First-principles data

compound, symmetry, method, result
WNi7, P-6m2, EAM (force field), "C44 42.50 GPa; νH 0.421; speed of sound (longitudinal, polycrystalline) 4.476 km/s; polycrystalline shear wave velocity 1.652 km/s; Debye temperature derived from elastic moduli 247.3 K"
gamma-nitrogen (N), -, DFT (LDA), atomic volume 16.6 Å³/atom
ZnBr3, C2, DFT (LDA), harmonic average of the effective mass of holes over crystal directions 1.768 m0
Zn3Hg2SSe4, R3m, Stillinger-Weber (force field), atomic volume 24.3 Å³/atom